We ran r²SCAN+rVV10 on a (11-1)-oriented surface of Ba2 O6 Sr1 Te1 (C2/m) (remark: from the mean of two faces 0.7 eV apart; about 1.3 eV less on a face of like energy) and found that its VBM depth below vacuum (semi-local functional) is 4.92 eV and its EA (semi-local DFT) is 0.56 eV.
We ran r²SCAN+rVV10 on a (110)-oriented surface of B5 C1 K1 (P4mm) (remark: a learned potential puts a cut that couldn't be used 0.43 J/m² lower) and found that its VBM depth below vacuum (semi-local functional) is 3.61 eV and its EA (semi-local DFT) is 2.55 eV.
When a (100)-oriented surface of orthorhombic BaSi2O5 is calculated with r²SCAN+rVV10, the VBM depth below vacuum (semi-local functional) is 5.21 eV and the EA (semi-local DFT) is -0.23 eV.
We ran r²SCAN+rVV10 on a (100)-oriented surface of Cd1 Mg1 Se2 (P-4m2) (against: water) (remark: from the mean of two faces 0.3 eV apart) and found that its VBM depth below vacuum (semi-local functional) is 6.27 eV and its EA (semi-local DFT) is 4.14 eV.
We ran r²SCAN+U+rVV10 on a (-201)-oriented surface of Ni1 O6 V2 (C2/m) and found that its VBM depth below vacuum (semi-local functional) is 9.24 eV and its EA (semi-local DFT) is 6.72 eV.
When a (100)-oriented surface of Bi2 Hf1 Na2 O10 Ti2 (P2_1/c) (against: CdTe) is calculated with r²SCAN+rVV10, the VBM depth below vacuum (semi-local functional) is 4.99 eV and the EA (semi-local DFT) is 2.22 eV.
When a (010)-oriented surface of Br1 In1 (Cmcm) is calculated with r²SCAN+rVV10, the VBM depth below vacuum (semi-local functional) is 4.30 eV and the EA (semi-local DFT) is 3.30 eV.
We ran r2SCAN on a (010)-oriented surface of F2 Ga6 I1 O14 Sb1 (C2/m) and found that its VBM depth below vacuum (semi-local functional) is 8.25 eV and its EA (semi-local DFT) is 6.73 eV.
When a (110)-oriented surface of Ge2 S1 Se3 (C2) is calculated with r²SCAN+rVV10 (remark: from the mean of two faces 0.3 eV apart), the VBM depth below vacuum (semi-local functional) is 6.25 eV and the EA (semi-local DFT) is 4.35 eV.
We ran r²SCAN+rVV10 on the (001) surface of RbPb2I4Br (I4/mcm) (remark: about 0.9 eV more on a face of like energy; the crystal distorts in a learned potential) and found that its VBM depth below vacuum (semi-local functional) is 5.25 eV and its EA (semi-local DFT) is 2.57 eV.
We ran r2SCAN on the (10-12) surface of PbGe5O12 (P-31m) (remark: about 0.3 eV less on a face of like energy) and found that its VBM depth below vacuum (semi-local functional) is 8.26 eV and its EA (semi-local DFT) is 7.23 eV.
When a (102)-oriented surface of Cu1 O2 Rb3 (P4_12_12) is calculated with r²SCAN+rVV10 (remark: about 0.5 eV less on a face of like energy), the VBM depth below vacuum (semi-local functional) is 1.90 eV and the EA (semi-local DFT) is 0.03 eV.
We ran r²SCAN+rVV10 on the (111) surface of BaSrZnTeO6 (F-43m) (remark: from the mean of two faces 0.5 eV apart; about 1.4 eV more on a face of like energy; the crystal distorts in a learned potential) and found that its VBM depth below vacuum (semi-local functional) is 5.26 eV and its EA (semi-local DFT) is 3.37 eV.
When a (203)-oriented surface of Ba3 C1 F4 K1 N5 (Cmme) is calculated with r²SCAN+rVV10, the VBM depth below vacuum (semi-local functional) is 3.88 eV and the EA (semi-local DFT) is 0.50 eV.
We ran r2SCAN on the (001) surface of BaSn2O5 (P-1) and found that its VBM depth below vacuum (semi-local functional) is 4.11 eV and its EA (semi-local DFT) is 0.90 eV.
We ran r²SCAN+rVV10 on a (001)-oriented surface of Bi2 Cr5 O18 (C2) and found that its VBM depth below vacuum (semi-local functional) is 8.98 eV and its EA (semi-local DFT) is 7.12 eV.